{"compound": "gallium sesquioxide", "system": "V_O (q = 0) center (on the site with bonds of Ga 1.84, Ga 1.84, Ga 1.94 Å), β-phase, q=0", "method": "r2SCAN", "remark": "this method missed its lab check", "E_f relative to half a free O2 molecule [eV]": 4.34}
{"compound": "2H-molybdenum(IV) selenide(0001) slab", "space_group": "No. 194", "system": "top layer Se, then Mo", "method": "r2SCAN+rVV10", "shift of the outer Se atoms toward the vacuum, relative to the slab midplane [angstrom]": 0.01}
{"compound": "monoclinic hafnium(IV) oxide", "system": "Ca_Hf–Cu_i complex", "method": "r2SCAN", "association energy for (Ca_Hf–Cu_i) (q = +1) from Ca_Hf (q = -1) + Cu_i (q = +2) (isolated defects minus complex) [eV]": 1.87, "association energy for (Ca_Hf–Cu_i) (q = 0) from Ca_Hf (q = -2) + Cu_i (q = +2) (isolated defects minus complex) [eV]": 1.34, "association energy for (Ca_Hf–Cu_i) (q = -1) from Ca_Hf (q = -2) + Cu_i (q = +1) (isolated defects minus complex) [eV]": 0.75, "association energy for (Ca_Hf–Cu_i) (q = -3) from Ca_Hf (q = -2) + Cu_i (q = -1) (isolated defects minus complex) [eV]": 0.09}
{"compound": "ordered Ge0.5Si0.5S2(001) slab", "space_group": "No. 82", "system": "top layer half a plane of Ge, then 2 S", "method": "r2SCAN", "surface energy [J m⁻²]": 0.62}